First-principles data

B2 TiCo, uniaxial [111] strain of -2.25% | AM05 (remark: doubtful) | volume 12.5 Å³/atom